Simulation summary

Task: estimate the HSE06 result for a pair made of antisite gallium on the arsenic sublattice and arsenic-site nitrogen in cubic gallium arsenide (charge 0, spin 1, about Cs symmetry, nucleus: As with 4 Ga at 2.45 to 2.47 Å, 4.02 Å from the atom with the most spin, mean of 2 alike, the higher in isotropic coupling's size of 2 such) (remark: the ground state is unsure).
Answer: quadrupole coupling eQVzz/h of ⁷⁵As 21.8 MHz, field-gradient asymmetry η 0.47, net spin on the atom (in its Voronoi cell) 0.052 electrons, net s spin on the atom (in its PAW sphere) 0.003 electrons, net p spin on the atom (in its PAW sphere) 0.026 electrons and net d spin on the atom (in its PAW sphere) 0.001 electrons